{"compound": "BeSe", "space_group": "#216", "system": "under [110] uniaxial tensile stress", "method": "r²SCAN", "volume change at 1% tensile strain [%]": 0.6, "volume change at 2.5% tensile strain [%]": 1.5, "volume change at 5% tensile strain [%]": 2.8, "volume change at 7.5% tensile strain [%]": 4.1, "volume change at 10% tensile strain [%]": 5.3, "volume change at 12.5% tensile strain [%]": 6.5}
{"compound": "PtAl2", "space_group": "Fm-3m", "system": "fluorite-type structure, under a constant hydrostatic pressure of 4 GPa, in shear on (001) along [110], other stresses relaxed, stress and strain counted from the hydrostatic state", "method": "r²SCAN", "remark": "past the first instability in r2SCAN", "volumetric strain at a shear strain of 10.5% [%]": -0.2, "volumetric strain at a shear strain of 14% [%]": -0.4, "volumetric strain at a shear strain of 17.5% [%]": -0.7, "volumetric strain at a shear strain of 21% [%]": -1.2, "volumetric strain at a shear strain of 24.5% [%]": -1.7, "volumetric strain at a shear strain of 28% [%]": -2.5}
{"compound": "LiF", "space_group": "Fm-3m", "system": "in tension along [100], other stresses relaxed", "method": "r²SCAN", "remark": "past the first instability in r2SCAN", "volume change at 10% tensile strain [%]": 5.6, "volume change at 12.5% tensile strain [%]": 7.2, "volume change at 15% tensile strain [%]": 8.8, "volume change at 17.5% tensile strain [%]": 10.6, "volume change at 20% tensile strain [%]": 12.4, "volume change at 22.5% tensile strain [%]": 14.2}
{"compound": "SiC", "space_group": "#216", "system": "(001)[110] shear loading, all other σij = 0", "method": "r²SCAN", "volumetric strain at a shear strain of 21% [%]": 2.0, "volumetric strain at a shear strain of 24.5% [%]": 2.8, "volumetric strain at a shear strain of 28% [%]": 4.6, "volumetric strain at a shear strain of 28.5% [%]": 4.8, "volumetric strain at a shear strain of 28.9% [%]": 5.3}
{"compound": "MoSi2", "space_group": "#180", "system": "C40-type, [2-1-10] tensile loading, transverse and shear stresses relaxed", "method": "r²SCAN", "remark": "treated as a metal, though r2SCAN gives it a small gap", "volume change at 1% tensile strain [%]": 0.6, "volume change at 2.5% tensile strain [%]": 1.6, "volume change at 5% tensile strain [%]": 3.3, "volume change at 7.5% tensile strain [%]": 5.0, "volume change at 10% tensile strain [%]": 6.8, "volume change at 12.5% tensile strain [%]": 8.6}
{"compound": "RuSi", "space_group": "#221", "system": "under equibiaxial tensile strain in the (110) plane, relaxed along the normal", "method": "r²SCAN", "remark": "run without spin, though a magnetic state lies lower at the highest stress; past the first instability in r2SCAN", "relative volume change at 6% biaxial strain [%]": 6.8, "relative volume change at 8% biaxial strain [%]": 9.0, "relative volume change at 10% biaxial strain [%]": 11.0, "relative volume change at 12% biaxial strain [%]": 12.9, "relative volume change at 14% biaxial strain [%]": 14.3}
{"compound": "Ge", "space_group": "#227", "system": "ordered O-for-Ge substitution (1 per 16 Ge sites), Ge15O, Imm2, net charge 0, tensile axis [111], other σij = 0", "method": "r²SCAN", "remark": "the cell distorts with no load, and only one orientation of that was followed", "volume change at 15% tensile strain [%]": 11.7, "volume change at 17.5% tensile strain [%]": 13.8, "volume change at 20% tensile strain [%]": 15.8, "volume change at 22.5% tensile strain [%]": 18.3}
{"compound": "TiAl", "space_group": "#123", "system": "L1_0 structure, deformed only along the normal to (110), lattice in the plane held", "method": "r²SCAN", "remark": "past the first instability in r2SCAN", "volume change at 12% tensile strain [%]": 12.0, "volume change at 15% tensile strain [%]": 15.0, "volume change at 18% tensile strain [%]": 18.0, "volume change at 21% tensile strain [%]": 21.0, "volume change at 24% tensile strain [%]": 24.0, "volume change at 27% tensile strain [%]": 27.0}
{"compound": "AlN", "space_group": "#216", "system": "(111)[1-10] shear loading, all other σij = 0", "method": "r²SCAN", "volumetric strain at a shear strain of 1.4% [%]": 0.0, "volumetric strain at a shear strain of 3.5% [%]": 0.0, "volumetric strain at a shear strain of 7% [%]": -0.1, "volumetric strain at a shear strain of 10.5% [%]": -0.4, "volumetric strain at a shear strain of 14% [%]": -0.8, "volumetric strain at a shear strain of 17.5% [%]": -1.3}
{"compound": "InP", "space_group": "#216", "system": "ordered Y-for-In substitution (1 per 8 In sites), electrically neutral F-43m cell of In7YP8, tensile test along [111], fully relaxed apart from the imposed strain", "method": "r²SCAN", "volume change at 1% tensile strain [%]": 0.4, "volume change at 2.5% tensile strain [%]": 1.2, "volume change at 5% tensile strain [%]": 2.4, "volume change at 7.5% tensile strain [%]": 3.7, "volume change at 10% tensile strain [%]": 5.2, "volume change at 12.5% tensile strain [%]": 6.8}
{"compound": "ZrN", "space_group": "#225", "system": "(110)[001] shear loading, all other σij = 0", "method": "r²SCAN", "remark": "past the first instability in r2SCAN", "volumetric strain at a shear strain of 35% [%]": 0.5, "volumetric strain at a shear strain of 38.5% [%]": 1.0, "volumetric strain at a shear strain of 42% [%]": 1.6, "volumetric strain at a shear strain of 43.8% [%]": 2.1}
{"compound": "WC", "space_group": "#187", "system": "WC prototype, tensile loading in the [0001] direction at fixed hydrostatic pressure P = 8 GPa, other stresses relaxed, stress and strain referenced to equilibrium at P", "method": "r²SCAN", "remark": "past the first instability in r2SCAN", "volume change at 15% tensile strain [%]": 9.9, "volume change at 17.5% tensile strain [%]": 11.5, "volume change at 20% tensile strain [%]": 13.1, "volume change at 22.5% tensile strain [%]": 14.4, "volume change at 25% tensile strain [%]": 15.6, "volume change at 27.5% tensile strain [%]": 16.9}